Computed values

With PBE, we obtain for tetragonal HfO2 (space group P4_2/mnm) (on the lattice of TiO2) a mean distance to the nearest neighbour of 1.970 Å and a mean distance from the Hf site to its 6 nearest neighbours of 1.979 Å. Calculations on cubic Sr2ZrTiO6 (space group Fm-3m) (-3% uniaxial strain along [001], other dimensions held) with r2SCAN yield a mean distance to the nearest neighbour of 2.114 Å, a shortest distance from Ti to its first shell of neighbours of 1.891 Å and a longest distance from Ti to its first shell of neighbours of 1.959 Å. Calculations on orthorhombic Mg2ScTa (space group Pmm2) (+2.4% biaxial strain in the (001) plane, other dimensions held) with PBEsol yield a mean distance to the nearest neighbour of 2.953 Å, a shortest distance from Sc to its first shell of neighbours of 2.971 Å and a longest distance from Sc to its first shell of neighbours of 3.231 Å. Calculations on Ca2ZrHfO6 (space group Fm-3m) (on the lattice of Sr2ZrHfO6) with r2SCAN yield a mean distance to the nearest neighbour of 2.228 Å and a mean distance from the Ca site to its 12 nearest neighbours of 2.919 Å. With PBEsol, we obtain for monoclinic ScTaO4 (space group P2_1) (on the lattice of YTaO4) a mean distance to the nearest neighbour of 2.032 Å and a mean distance from the Sc site to its 7 nearest neighbours of 2.231 Å. With LDA, we obtain for cubic BaCaTi2O6 (space group Fm-3m) (on the lattice of BaSrTi2O6) a mean distance to the nearest neighbour of 2.116 Å and a mean distance from the Ca site to its 12 nearest neighbours of 2.764 Å. Calculations on trigonal CdS (space group P3_221) (on the lattice of HgS) with rev-vdW-DF2 yield a mean distance to the nearest neighbour of 2.625 Å and a mean distance from the Cd site to its 2 nearest neighbours of 2.625 Å. Calculations on CeS (space group Fm-3m) (on the lattice of LaS) with PBEsol yield a mean distance to the nearest neighbour of 2.901 Å and a mean distance from the Ce site to its 6 nearest neighbours of 2.901 Å. Calculations on tetragonal Li2CrF6 (space group P4_2/mnm) (+1% uniaxial strain along [001], other dimensions held) with PBEsol yield a mean distance to the nearest neighbour of 1.865 Å, a shortest distance from Cr to its first shell of neighbours of 1.817 Å and a longest distance from Cr to its first shell of neighbours of 1.839 Å. With PBE, we obtain for monoclinic Pb2Ge3C5 (space group C2) (on the lattice of Pb2Si3C5) a mean distance to the nearest neighbour of 1.995 Å and a mean distance from the Ge site to its 4 nearest neighbours of 1.952 Å. Calculations on a sheet of SnGaSbTe4 with PBE yield a mean distance to the nearest neighbour of 2.989 Å, a height between the outermost atoms of 10.75 Å, a lattice constant a of 4.272 Å and a mean distance from the Ga site to its 6 nearest neighbours of 2.952 Å. Calculations on Zn6As3BrCl2 (space group P31m) (on the lattice of Zn6P3BrCl2) with PBE+D3(BJ) yield a mean distance to the nearest neighbour of 2.381 Å and a mean distance from the As site to its 4 nearest neighbours of 2.315 Å. With PBEsol, we obtain for tetragonal Ag3CuNi2Sn2 (space group P-4m2) (+1.6% biaxial strain in the (001) plane, other dimensions held) a mean distance to the nearest neighbour of 2.731 Å, a shortest distance from Sn to its first shell of neighbours of 2.703 Å and a longest distance from Sn to its first shell of neighbours of 3.357 Å. Calculations on ZrHfO4 (space group P-4m2) (on the lattice of ZrTiO4) with PBEsol yield a mean distance to the nearest neighbour of 2.041 Å and a mean distance from the Hf site to its 4 nearest neighbours of 2.036 Å. Calculations on monoclinic ordered Mg0.25Hg0.75Se (space group Pm) (on the lattice of MgHg3S4) with r2SCAN yield a mean distance to the nearest neighbour of 2.510 Å and a mean distance from the Se site to its 4 nearest neighbours of 2.577 Å. Calculations on rock-salt LaS (space group Fm-3m) (+2% biaxial strain in the (001) plane, other dimensions held) with PBE yield a mean distance to the nearest neighbour of 2.939 Å, a shortest distance from La to its first shell of neighbours of 2.939 Å and a longest distance from La to its first shell of neighbours of 2.998 Å.